Q: What does RPBE//rev-vdW-DF2 give for CH3NH2* dissociation to CH3NH* + H* at the (10-11) surface of ruthenium?
A: The activation barrier from the adsorbed reactant is 1.07 eV and the energy of the transition state relative to the gas-phase reactant is 0.33 eV.

Q: What does r2SCAN+rVV10 give for antipolar orthorhombic ZrO2 (space group Pbca) in which aluminum and germanium substitute for 6.25% and 3.12% of the cations, respectively, and 1.56% of the oxygen sites are left empty to compensate (fully relaxed, single Zr29Al2GeO63 SQS)?
A: The effective coordination number of Al is 5.5, the mean bond length of Al is 1.958 Å, the effective coordination number of Zr is 6.7, the mean bond length of Zr is 2.140 Å, the effective coordination number of Ge is 4.9 and the mean bond length of Ge is 1.879 Å.

Q: What does r2SCAN-D4/SMD//B3LYP-D4 give for Si-Si bond breaking by a pair of HF molecules in water for silicon modeled as a Si(SiH3)2(OH)-SiH3 cluster (3 additional explicit water molecules, 1 M preassociated etchant, alternative associative pathway, not the lowest path found) (remark: this method missed its lab check)?
A: The Gibbs energy barrier at 25 °C (largest rise from the reactants or any minimum reached first) is 107.5 kJ/mol.

Task: estimate the r2SCAN meta-GGA result for the Si primary knock-on atom (PKA) in SiO2 (alpha-quartz lattice, 180-atom simulation box at 0 K, single 29.7 eV recoil event along [-0.76 1 -0.24 0.7] from a site 4-fold coordinated by O, 9° off head-on with a bonded neighbor, O atom 1.6 Å along and 0.2 Å off the launch line) (remark: not checked against measurements).
Answer: energy stored in the relaxed damage 8.96 eV

Q: What does B3LYP-D4/C-PCM give for the first intermediate in the aqueous cleavage of the Hf-O bond of HfF3-OSi(OH)3 (a cluster model of a silicate of Hf) by HF2⁻ (3 further explicit waters, etchant at 1 mol/L, a path on which the metal first binds the new group; at this point: with the bond whole and a new group other than water on the metal)?
A: The Hf-O distance (bond to the leaving group) is 2.041 Å.

Task: estimate the DFT (PBEsol) result for non-polar orthorhombic (Pbcn) HfO2 with Gd on 6.25% of the cation sites, Ti on 3.12% of the cation sites and compensating vacancies on 1.56% of the O sites (stress-free, one quasi-random Hf29Gd2TiO63 cell) (remark: not checked against measurements).
Answer: shortest edge of the pseudocubic cell 4.960 Å, middle edge of the pseudocubic cell 5.195 Å and longest edge of the pseudocubic cell 5.663 Å

Task: estimate the PBEsol on rescaled r2SCAN geometries result for (210) cleavage of Cu [Fm-3m] (cleaved between atomic layers spaced 0.80 Å apart) (remark: not checked against measurements).
Answer: relaxed work of separation (both faces together, in the 1×1 cell) 4.00 J/m², rigid work of separation (both faces together, unrelaxed) 4.13 J/m² and peak traction (in rigid separation, estimated at r2SCAN's peak opening) 24.2 GPa

Q: What does r2SCAN+rVV10 give for an N atom (bonded to 2 C and Zr, and to Hf of the surface) of intact adsorbed Zr(NMe2)4 on amorphous HfO2 with 6.7 OH groups/nm² (surface coverage 0.84 nm⁻²) (remark: one small patch, and a learned potential made the glass; at best metastable, as a reacted form is lower; a bond of the surface opens)?
A: The shortest bond length N-C is 1.46 Å, the longest bond length N-C is 1.47 Å, the bond length N-Zr is 2.29 Å, the bond length N-Hf (to the surface) is 2.32 Å and the height above the adsorbate-free surface's top heavy atom is 0.8 Å.

Task: estimate the HSE06-D3(BJ)//r2SCAN+rVV10 result for the reaction CH3* + H* → CH4(g) (recombinative desorption) at two bonded surface atoms (Ga-CH3 and N-H) on otherwise bare Al0.25Ga0.75N(10-10) (1.29 nm² supercell) (remark: not checked against measurements; one random arrangement of the alloy).
Answer: reaction energy (to the separated products) 1.77 eV, reaction energy (to the adsorbed products, before desorption) 1.47 eV and desorption energy of the gaseous product 0.30 eV

Task: estimate the PBEsol (partly with r2SCAN force constants) + T-matrix and Boltzmann transport result for a La_Al center in AlN (neutral, defect concentration 1 × 10²⁰ cm⁻³) (remark: the same calculation in r2SCAN missed its lab check; from a small supercell, whose images affect the defect strongly).
Answer: mean phonon-defect scattering rate from the mass change alone (2 THz) 3.7 ns⁻¹, mean phonon-defect scattering rate from the mass change alone (3 THz) 45 ns⁻¹, mean phonon-defect scattering rate from the mass change alone (4 THz) 380 ns⁻¹, mean phonon-defect scattering rate from the mass change alone (6 THz) 91 ns⁻¹, mean phonon-defect scattering rate from the mass change alone (8 THz) 65 ns⁻¹ and mean phonon-defect scattering rate from the mass change alone (12 THz) 68 ns⁻¹

Task: estimate the r2SCAN meta-GGA result for an In atom (with a share of the trapped electrons; neighbours O at 2.06, 2.15, 2.30 and 2.40 Å; H at 1.75 Å; nearest metal Ga at 3.24 Å; 1.75 Å from the defect) at an O vacancy holding one H (charge -1; as H on metal; the missing O was bonded to 3 In; nearest metals Ga at 1.6 Å, In at 2.1 Å, In at 2.1 Å, In at 2.2 Å and In at 3.9 Å) in amorphous In-Ga-Zn-O (In:Ga:Zn = 10:1:1) (remark: such values missed their lab check, which had only other elements; a learned potential made the glass; it may ionize in a larger cell; metals trap two of the electrons, and in HSE06 such forms are almost never as stable as charge +1).
Answer: quadrupole coupling C_Q of ¹¹⁵In -481 MHz and field-gradient asymmetry η 0.30

Task: estimate the rev-vdW-DF2 result for an ordered monolayer of the alkyne C20H38 (Ge-H* + R-C≡CH → Ge-CH=CHR*, R = octadecyl) on H:Ge(100)-(2×1) with one Ge–H bond per dimer atom (surface density 3.13 molecules per nm², 1 in each cell).
Answer: number of gauche bonds in the tails 0 per cell, mean number of bonds to the surface 1 per molecule and bond length from the molecule's C to the surface's Ge 1.96 Å

Task: estimate the HSE06 on r2SCAN geometries result for an O atom (bonded to 2 In and 1 Ga; 2.97 Å from the defect) at interstitial H (charge -1; as a hydroxyl; nearest metals Zn at 2.6 Å, In at 2.8 Å, Ga at 2.9 Å, Ga at 2.9 Å and In at 3.1 Å) in amorphous InGaZnO4 of low density (5.53 g/cm³) (remark: such values missed their lab check; a learned potential made the glass; it may ionize in a larger cell; metals trap two of the electrons, and in HSE06 such forms are almost never as stable as charge +1).
Answer: quadrupole coupling C_Q of ¹⁷O 4.98 MHz

Task: estimate the LAK on r2SCAN geometries result for an In atom (neighbours O at 2.05, 2.11, 2.14, 2.23 and 2.26 Å; nearest metal In at 3.14 Å; 2.35 Å from the defect) at an O vacancy (charge +1; the missing O was bonded to 4 In; nearest metals In at 2.2 Å, In at 2.2 Å, In at 2.3 Å, In at 2.7 Å and In at 3.8 Å) in amorphous In-Ga-Zn-O (In:Ga:Zn = 4:1:1) (remark: not checked against measurements; a learned potential made the glass; it may ionize in a larger cell; the isotropic part lacks core polarization; this form is never the stable one in HSE06).
Answer: isotropic ¹¹⁵In hyperfine coupling 297 MHz, principal ¹¹⁵In hyperfine value (smallest in size) 284 MHz, principal ¹¹⁵In hyperfine value (middle in size) 285 MHz and principal ¹¹⁵In hyperfine value (largest in size) 322 MHz

Task: estimate the transition-state theory on optB88-vdW//r2SCAN+rVV10 result for the reaction MeSH → CH3S* + H* (by C-H scission; MeSH = methanethiol) on clean Mo(110) (in-plane cell area 1.12 nm², pressure of the gas 10 Pa) (remark: r2SCAN+rVV10 missed its lab check on sticking probabilities; with estimated vibrations).
Answer: log10 of the rate constant of the reaction from the adsorbed state in s⁻¹ (250 °C) 6.6

Q: What does rev-vdW-DF2 on r2SCAN+rVV10 geometries give for one H2O molecule in SiO2 glass with six Si atoms per OH group (represented by Si36O75H6) (energetically preferred site in one glass model, centered 2.45 Å from the nearest atom of the unperturbed network, closest approach O–H at 1.73 Å) (remark: not checked against measurements; the glass is a bond-switching model)?
A: The solution energy (from the free gas, negative if bound) is -0.67 eV.

Q: What does scalar-relativistic LDA give for the Sr–W pair (neutral atoms, isolated) (collision treated classically, repulsive wall only, lowest state found, as a function of relative translational energy) (remark: not checked against measurements)?
A: The momentum-transfer cross section (at 100 eV) is 4.97 Å², the momentum-transfer cross section (at 300 eV) is 3.23 Å², the momentum-transfer cross section (at 1000 eV) is 1.84 Å² and the momentum-transfer cross section (at 3000 eV) is 1.02 Å².

Q: What does r2SCAN+rVV10 give for a surface O atom (bonded to H, and to Si of the adsorbate; 1.7 Å above the adsorbate-free surface's top heavy atom) beside reacted SiH3(NiPr2) (split into C6H14NSi (on Ir and O), 2 × H (on Ir) and OH (with O from the slab, with no bond to the surface)) on Ir(111), with a quarter layer of O in fcc hollows (2×2) (coverage 0.98 per nm²) (remark: other products may be lower)?
A: The bond length O-H is 0.97 Å and the bond length O-Si (to the adsorbate) is 1.64 Å.

Task: estimate the r2SCAN-D4//ωB97X-D3(BJ) result for dissociative ionization of gaseous InH2(OH) into InH(OH) + H⁺ + 2 e⁻ by electron impact (remark: not checked against measurements).
Answer: thermochemical threshold energy at 0 K 16.41 eV

Task: estimate the DFT (PBEsol) result for tetragonal ZrH2 (structure optimized with r2SCAN).
Answer: mean Fermi velocity 5.06 ×10⁵ m/s

Q: What does HSE06 hybrid DFT give for interstitial C in 2H-WS2 [P63/mmc] (remark: a lower state may be missing; this method missed its lab check on levels)?
A: The emission width at 300 K (electron capture at charge 0) is 0.40 eV.

Task: estimate the DFT (PBEsol) result for MoP [P-6m2] (remark: not checked against measurements).
Answer: electron-phonon coupling constant λ 0.268, transport electron-phonon coupling constant λ_tr (along a) 0.305, transport electron-phonon coupling constant λ_tr (along c) 0.326 and logarithmic average phonon energy ω_log 28.6 meV

Task: estimate the r2SCAN meta-GGA result for brittle cleavage along a (111) sheet of Cu solutes occupying Al lattice sites in Al [Fm-3m] (3.63 Cu atoms/nm² (1 per 4 primitive surface cells), charge-neutral supercell, cleaved between atomic layers 2.30 Å apart).
Answer: traction (at a rigid opening of 0.25 Å) 11.6 GPa, traction (at a rigid opening of 0.45 Å) 14.4 GPa, traction (at a rigid opening of 0.5 Å) 14.5 GPa, traction (at a rigid opening of 0.65 Å) 13.8 GPa, traction (at a rigid opening of 0.9 Å) 11.1 GPa and traction (at a rigid opening of 1.4 Å) 6.18 GPa

Task: estimate the ωB97M-V/SMD//B3LYP-D4 with no outer waters result for the aqueous equilibrium [Al(C2H3O2)2(H2O)4]⁺ + C2H3O2⁻ ⇌ [Al(C2H3O2)3(H2O)3] + H2O (ligand, in any protonation state: acetate) (remark: this method missed its lab check; the method's mean absolute error on like measurements is 8.1 log units).
Answer: log10 of the binding constant at 25 °C 9.6 and standard Gibbs energy of reaction at 25 °C -54.7 kJ/mol

Q: What does rev-vdW-DF2 with HSE06 band edges give for a K_i center in Si2ON2 [Cmc21] (chemical potentials referenced to the elemental phases) (remark: a lower state may be missing; not checked against measurements)?
A: The formation energy with Fermi level in mid gap is 0.22 eV and the most stable charge with Fermi level in mid gap is 1 e.

Q: What does LC-ωPBE-D3(BJ)/SMD//B3LYP-D4 give for aqueous-phase Si–N bond breaking by H3PO4 in silicon nitride modeled by the Si(NH2)2F-NHSiH3 cluster (1 further explicit water, etchant at 1 mol/L, associative path) (remark: this method missed its lab check; in ωB97M-V/SMD it lies below a neighboring minimum, so is no barrier from that side)?
A: The Gibbs energy of the fourth transition state relative to the separated reactants (H transfer, 25 °C) is -85.1 kJ/mol and the Gibbs energy of the fifth transition state relative to the separated reactants (H transfer, 25 °C) is -89.4 kJ/mol.

Task: estimate the rev-vdW-DF2 result for C2H6 adsorbed on Rh(211) (remark: this method missed its lab check).
Answer: adsorption energy (negative if bound) -0.39 eV and formation energy (against CH4(g) and H2(g)) 0.32 eV

Task: estimate the r2SCAN meta-GGA result for an O atom (bonded to 1 In and 2 Ga; 3.50 Å from the defect) at interstitial H (charge -1; as H on metal; nearest metals Ga at 1.6 Å, Ga at 2.0 Å, Ga at 2.4 Å, In at 3.1 Å and Ga at 3.2 Å) in non-crystalline In-Ga oxide of metal composition In:Ga = 1:5 (remark: not checked against measurements; a learned potential made the glass; usually not the lowest form at this charge; without the cell's charged background, about 0.2 eV higher per unit of positive charge; with the core hole its sign may differ).
Answer: initial-state O 1s binding-energy shift (relative to its element's mean in the defect-free film) -0.13 eV and initial-state O 1s binding-energy shift (relative to the same atom without the defect) -0.21 eV

Task: estimate the ωB97M-V/SMD//B3LYP-D4 with 12 explicit outer waters plus a DLPNO-CCSD(T) correction found without them result for [Sc(OH)2(H2O)4]⁺(aq) = [Sc(OH)3(H2O)3](aq) + H⁺(aq) (remark: the same calculation in ωB97M-V/SMD missed its lab check; the method's mean absolute error on like measurements is 1.9 log units).
Answer: pKa at 25 °C 8.7

Task: estimate the optB88-vdW//r2SCAN+rVV10 result for HfI4 adsorbed on a full inhibitor layer of acetic acid (bound by AcOH → C2H3O2* + ½ H2; 7.4 per nm²), less one molecule per cell, on clean W(110) (surface cell area 1.48 nm²) (remark: not checked against measurements).
Answer: molecular adsorption energy (negative if bound) -0.66 eV

Task: estimate the G0W0 from r2SCAN + r2SCAN relaxation energies result for a Zr_Si center in β-Si3N4 [P63/m] (remark: less sure for a partly filled d or f shell; the host's gap may be too narrow; not converged with the cell's size; not checked against measurements).
Answer: transition level above valence band (0/-1) 4.91 eV and transition level above valence band (-1/-2) 5.48 eV

Q: What does r2SCAN meta-GGA give for a Zn atom (bonded to 5 O; 2.57 Å from the defect) at interstitial H (charge -1; as a hydroxyl; nearest metals Zn at 2.5 Å, Zn at 2.5 Å, Zn at 2.6 Å, In at 2.7 Å and In at 2.7 Å) in amorphous In-Ga-Zn oxide (In:Ga:Zn = 2:1:3) (remark: not checked against measurements; a learned potential made the glass; metals trap two of the electrons, and in HSE06 such forms are almost never as stable as charge +1; includes a lasting rearrangement of the glass; without the cell's charged background, about 0.2 eV higher per unit of positive charge; with the core hole its sign may differ)?
A: The initial-state Zn 1s binding-energy shift (relative to its element's mean in the defect-free film) is -0.07 eV and the initial-state Zn 1s binding-energy shift (relative to the same atom without the defect) is 0.00 eV.